Simulation summary

Cd6ZnSTe6 (#1), copper on the cadmium site (Cu_Cd) (site 3 of 6), site fraction 1/12
functional: DFT-HSE06
remark: doubtful: it includes the strain energy of another functional's geometry
substitution energy E_sub: 1.52 eV

ordered Hg0.25Zn0.75Te (#160), antimony on the tellurium site (Sb_Te) (site 4 of 4), site fraction 1/16
functional: SG4
substitution energy E_sub: 1.29 eV

ordered YTe0.5Se0.5 (#160), chlorine on the selenium site (Cl_Se), site fraction 1/7
functional: MS-B86bl
remark: doubtful: it includes the strain energy of another functional's geometry
substitution energy E_sub: 1.83 eV

Ba3CaRu2O9 (P63/mmc), Cl substituting for O (next to 1 Ru), 1 in 18
functional: DFT-r2SCAN
remark: not the ground state; doubtful: it includes the strain energy of another functional's geometry
substitution energy E_sub: 1.32 eV